{"compound": "tetragonal Al8Co4Sc", "space_group": "I4/mmm, no. 139", "method": "PET-OMat-S (machine-learned potential)", "average volume per atom [Å3/atom]": 13.9}
{"compound": "grattarolaite (Fe3PO7)", "system": "(0001) plane strained biaxially by -2.25%, remaining dimensions unchanged", "method": "DFT-PBEsol", "remark": "not the ground state", "magnetic moment [μB per atom]": 1.36}
{"compound": "Ge2SSe", "space_group": "R3m", "method": "DFT (LDA)", "D_calc [g/cm^3]": 5.293, "average nearest-neighbor distance [Å]": 2.600, "cell length a [Å]": 3.817, "unit-cell parameter c [Å]": 19.12, "mean distance d_avg of the 6 nearest atoms from the Ge site [Å]": 2.725}
{"compound": "alpha-Sn", "space_group": "Fd-3m", "method": "RPBE", "DOS near E_F (about ±0.2 eV) [states/eV per atom]": 0.086}
{"compound": "cubic Al2NiTa", "space_group": "Fm-3m, no. 225", "method": "DFT (r2SCAN)", "computed band gap [eV]": 0.00}
{"compound": "monoclinic AlSe", "space_group": "C2/m, no. 12", "method": "PET-MAD-S 1.6+D3(BJ) (machine-learned potential)", "remark": "without LO-TO splitting", "highest optical phonon frequency at Γ [cm^-1]": 452}
{"compound": "trigonal HgCd2S2Se", "space_group": "P3m1, no. 156", "method": "DFT-PBE", "D_calc [g/cm^3]": 5.698, "average nearest-neighbor distance [Å]": 2.596, "cell length a [Å]": 4.275, "unit-cell parameter c [Å]": 10.47, "mean distance d_avg of the 4 nearest atoms from the Hg site [Å]": 2.607}
{"compound": "cubic TlI", "space_group": "Fm-3m, no. 225", "method": "AM05", "computed band gap [eV]": 2.08, "experiment": "TlI (Cmcm): band gap 2.79 eV"}
{"compound": "cubic Cr7NaO12", "space_group": "Im-3, no. 204", "method": "PBE+U", "ΔE_f [eV/atom]": -2.10}
{"compound": "tetragonal TaCoLiO4", "space_group": "P4_322, no. 95", "method": "PBE+U", "average volume per atom [Å3/atom]": 11.4}
{"compound": "L12 GaFe3", "method": "MACE-MPA-0 (machine-learned potential)", "ΔE_f [eV/atom]": -0.09}
{"compound": "AuO2", "space_group": "Fd-3m", "method": "WC", "remark": "doubtful: it includes the strain energy of another functional's geometry", "ΔE_f [eV/atom]": 0.33}
{"compound": "monoclinic GaInPSb", "space_group": "Pm, no. 6", "method": "DFT-PBE", "total-energy difference E − E(ordered Pmm2) [meV atom⁻¹]": 8.218}
{"compound": "monoclinic WSe3", "space_group": "C2/m, no. 12", "method": "DFT-PBEsol", "DOS near E_F (about ±0.4 eV) [states/eV per atom]": 0.556}
{"compound": "rhombohedral Bi2Te3", "space_group": "R-3m, no. 166", "system": "(0001) plane strained biaxially by -0.75%", "method": "DFT (LDA)", "strain energy [meV atom⁻¹]": 0.822, "mean in-plane stress σ_∥ (positive = tensile) [GPa]": -0.540}
{"compound": "monoclinic PbSnSi", "space_group": "Cm, no. 8", "method": "PET-OMat-S (machine-learned potential)", "minimum optical phonon frequency ω_min at the Γ point (imaginary modes negative) [cm^-1]": 32.81}
{"compound": "HfZrO4", "space_group": "Pmmn", "method": "HSE06@PBE", "computed band gap [eV]": 6.23}
{"compound": "cubic GaIn3P4", "space_group": "P-43m, no. 215", "method": "PET-OMAD-S (machine-learned potential)", "average volume per atom [Å3/atom]": 24.0}
{"compound": "tetragonal CSi5N8", "space_group": "I-4, no. 82", "method": "DFT-PBEsol", "remark": "doubtful", "hole conductivity effective mass (directional harmonic mean) [m_0]": 1.415}
{"compound": "cubic Ni3Si", "space_group": "Pm-3m, no. 221", "method": "DFT-PBEsol", "average volume per atom [Å3/atom]": 10.4}
{"compound": "Y2SiGeO7", "space_group": "Cm", "system": "-3% uniaxial strain along [010], other dimensions held", "method": "DFT (r2SCAN)", "remark": "doubtful", "hole conductivity effective mass (directional harmonic mean) [m_0]": 2.497}
{"compound": "TiWN", "space_group": "P3m1", "method": "DFT-PBE", "DOS near E_F (about ±0.2 eV) [states/eV per atom]": 0.404, "average v_F [10⁵ m/s]": 5.406}
{"compound": "CuCo2O4", "space_group": "Imma", "method": "PBE+U", "average volume per atom [Å3/atom]": 10.0}
{"compound": "monoclinic V2Pb3MgO9", "space_group": "Cm, no. 8", "method": "PBE+U", "cell length a [Å]": 5.539, "lattice constant b [Å]": 16.05, "unit-cell parameter c [Å]": 5.253, "interaxial angle β in the conventional cell [°]": 94.90}